[PBEsol+U+SOC] C4H12CuN2O4 (P21/c), at 0.5 GPa: maximum site-projected spin moment = 0.637 μB, maximum absolute m_orb over all atomic sites = 0.040 μB
[HISS] C10H3Br2Cl2IN2 (P1, No. 1): theoretical direct gap E_g,dir = 4.522 eV
[PET-OMat-S (machine-learned potential)] RuCu8 (I4/mmm, No. 139) (remark: without LO-TO splitting): highest Γ-point phonon frequency = 222 1/cm
[LDA] C5H3ClN2O2 (P1, No. 1), under 4 GPa: electron band mass = 1.38 mₑ
[WC] HfTiAg (P4/nmm, No. 129) (remark: doubtful: it includes the strain energy of another functional's geometry): relative energy vs. the I4mm polymorph = 82.08 meV atom⁻¹
[r²SCAN] beta-Y2NCl3 (C2/m): unit-cell parameter a = 15.78 Å, length of lattice vector b = 3.826 Å, length of lattice vector c = 10.53 Å, mass density = 3.605 g/cc, mean nearest-neighbour (NN) spacing = 2.503 Å, lattice parameter β (conventional cell) = 120.2 °
[PBEsol] PtAuPb2 (P-3m1): density of states within about 0.2 eV of the Fermi energy = 0.440 states/eV per atom, mean Fermi velocity ⟨v_F⟩ = 8.568 10⁵ m/s
[HSEsol] Ba2SrInO (P4/mmm, No. 123): volume = 30.6 Å³/atom
[rMS-RPBEl] Hf3Zr3PtSb2 (P-62m, No. 189), +1% equibiaxial strain in (11-20), other strain components zero: density of states within about 0.2 eV of the Fermi energy = 0.632 states/eV per atom
[PBEsol+D3(BJ)] LaH2Br (R-3m, No. 166): C13 = 15.20 GPa, C33 = 59.73 GPa, C44 = 17.01 GPa, Poisson's ratio from the Hill-averaged bulk and shear moduli = 0.239
[PBEsol] Mn2CoGe (P4/mmm, No. 123): theoretical energy band gap = 0.00 eV
[r²SCAN] Mg2CdZnO4 (Cmmm, No. 65): volume = 10.5 Å³/atom